DFT results

r2SCAN predicts that Sc4TiO8 (C2/m) (remark: doubtful) has a mean electron mass of 4.42 electron masses. PET-OMat-S+D3(BJ) (machine-learned potential) gives Mg2V2I3Br5 (Cm) (remark: not the ground state) a shear modulus (Hill average) of 12.57 GPa, a Young's modulus (Hill average) of 31.53 GPa, a highest zone-centre vibration of the computed cell of 266.3 cm⁻¹, an energy of mixing from MgVI4 and MgVBr4 in the P2/m structure of 5.657 meV/atom and a Poisson's ratio (Hill average) of 0.254. SevenNet-l3i5 (machine-learned potential) predicts that CdHg4Se2STe2 (Cm) has a shear modulus (Hill average) of 12.38 GPa, a Young's modulus (Hill average) of 33.60 GPa, a highest zone-centre vibration of the computed cell of 218.4 cm⁻¹, an energy of mixing from CdHg4Se3Te2 and CdHg4S3Te2 in the Cm structure of 1.797 meV/atom, a Poisson's ratio (Hill average) of 0.357 and a longitudinal speed of sound in a polycrystal of 2.817 km/s. LDA gives ordered In0.75Al0.25N (R-3m) a calculated smallest direct gap of 0.939 eV. PBE0 gives C11b FeAl2 a calculated band gap of 1.8 eV. r2SCAN gives AgVF6 (C2/m) (remark: doubtful) a mean electron mass of 3.43 electron masses. LDA gives ThCr2Si2-type LaCo2P2 (2 GPa) a net moment of 0.2 μB per atom. When LaCo2P2 (I4/mmm) at ambient pressure is measured, the saturation moment per atom is 0.16 μB. HSE06 predicts that Sc3LiAl2 (P4/mmm) has a calculated band gap of 0.0 eV. PBEsol predicts that Hf4RhIn (P4/mmm) has a volume of 20 Å³ per atom. HSE06 predicts that ordered NaCl0.5Br0.5 (P-4m2) has a volume of 33 Å³ per atom. PBEsol predicts that Cu2ZnHfS4 (I-42m) (remark: doubtful) has a hole mass (harmonic mean over directions) of 1.676 m_e. r²SCAN+D3(BJ) gives AsO2 (Im-3m) (remark: without LO-TO splitting) a top optical phonon of 650 cm⁻¹. LDA gives NiInSn (Ima2) a density of states within about 0.4 eV of the Fermi level of 0.414 states/eV per atom. r2SCAN predicts that Mn2Co3Al (Cmmm) (+2.25% biaxial strain in the (100) plane, other dimensions held) has a net moment of 1.4 μB per atom. r2SCAN predicts that Ti3W (Amm2) has a volume of 17 Å³ per atom. r2SCAN predicts that ordered HgS0.8Se0.2 (I-4) has a lowest optical phonon at the zone centre (negative if imaginary) of 21.85 cm⁻¹. MACE-MPA-0 (machine-learned potential) gives WNi2Ag (P4/mmm) (remark: without LO-TO splitting) a top optical phonon of 203 cm⁻¹. r2SCAN predicts that PbCd3Se3Te (Pmm2) (-3% (010) biaxial strain) has an energy relative to the unstrained cell of 7.956 meV/atom and a mean in-plane stress, positive in tension of -1.221 GPa. HSEsol gives ReTiB2 (Amm2) a calculated band gap of 0.0 eV. PBE0 predicts that PbMg2H6 (P4/mmm) has a calculated band gap of 2.8 eV. r2SCAN gives La3LuS4F4 (Imm2) a mean distance from Lu to its 3 nearest neighbours of 2.276 Å. PBEsol+D3(BJ) predicts that Mg2CdZnSe4 (P3m1) has a mean electron mass of 0.13 electron masses. r²SCAN+SOC gives ZnRhCuSi (F-43m) a density of states within about 0.2 eV of the Fermi level of 0.379 states/eV per atom and a mean Fermi velocity of 7.932 10⁵ m/s. vdW-DF2 predicts that KGaSiS4 (I-4) has a volume of 26 Å³ per atom.